CdHgZnSe3 (space group P3m1) was studied in PET-OMat-S+D3(BJ) (machine-learned potential), where its stiffness matrix element C44 equals 14.58 GPa, its Poisson's ratio (Hill) equals 0.354, its speed of sound (longitudinal, polycrystalline) equals 3.408 km s⁻¹, its aggregate shear-wave velocity VS equals 1.619 km s⁻¹ and its Debye characteristic temperature from elastic data equals 181.0 K.